Calculated properties

We ran r2SCAN+rVV10 on the etch step Cl2(g) → Cl (on a further Ge) + Cl (on the site's own Ge and its neighbour Ge), with the surface's Ge-Ge and Ge-Ge (the named bond) parted (the first reaction of Cl2 near the Ge-Ge chain bond of (*Ge)(*GeH)2GeCl) on Ge(110) surface with each topmost Ge atom bonded to one H atom (1.36 nm² supercell) (remark: this method missed its lab check on barriers; another bond may react more easily) and found that its energy barrier from the adsorbed reactants to the transition state is 0.61 eV, its transition-state energy minus the sum of the isolated reactant energies is 0.33 eV, its activation energy of the reverse reaction is 1.07 eV and its effective barrier (largest energy rise from an earlier to a later state along the pathway) is 0.61 eV.
We ran RPBE//r2SCAN+rVV10 on the etch step (*O)3SiF + H(g) → (*O)2SiHF + *O• (H• breaking the Si-O back bond, from the Si side) on F-covered amorphous SiO₂ (4.1 F atoms/nm²) (site with one Si atom initially bonded to one F (1.56 Å) and three O (1.61, 1.62, 1.63 Å), 1.45 nm² surface cell) (remark: r2SCAN+rVV10 missed its lab check on barriers; one patch of a glass that a learned potential made; one site of one small amorphous model; semilocal DFT tends to lower or remove radicals' barriers; the surface is metastable, as it has a lower form) and found that its intrinsic activation energy (relative to the adsorbed reactant) is 1.81 eV, its relative energy of the transition state, with the separated reactants as zero is 1.99 eV, its E_a,rev is 1.48 eV and its overall activation energy, taken as the largest climb from any state to a later one is 1.99 eV.